Simulation summary

| Formula | Space group | System | Theory | Result |
|---|---|---|---|---|
| Pt2SSe3 | - | sheet | DFT-PBE | lattice constant a 3.702 angstrom; b 6.414 angstrom; mean NN distance 2.470 angstrom; thickness excluding van der Waals radii 2.693 angstrom; minimum first-shell coordination distance d_min of Pt 2.415 angstrom; first-shell Pt bond distance (max.) 2.544 angstrom |
| trigonal MgPbSeTe | P3m1 | at 4.5 GPa | DFT-PBEsol | lattice constant a 4.098 angstrom; c-axis lattice parameter 8.364 angstrom; density 5.979 g cm⁻³; mean NN distance 2.670 angstrom; minimum first-shell coordination distance d_min of Pb 2.948 angstrom; first-shell Pb bond distance (max.) 3.090 angstrom |
| rhombohedral Al3InO8Zn2 | R-3m | - | DFT-PBEsol | lattice constant a 5.798 angstrom; c-axis lattice parameter 14.82 angstrom; density 5.246 g cm⁻³; mean NN distance 1.948 angstrom; minimum first-shell coordination distance d_min of O 1.916 angstrom; first-shell O bond distance (max.) 2.124 angstrom |
| cubic perovskite potassium cadmium trifluoride | - | at 3 GPa | DFT (r2SCAN) | lattice constant a 4.326 angstrom; density 4.278 g cm⁻³; mean NN distance 2.342 angstrom; minimum first-shell coordination distance d_min of K 3.059 angstrom; first-shell K bond distance (max.) 3.059 angstrom; volumetric change -4.048 % |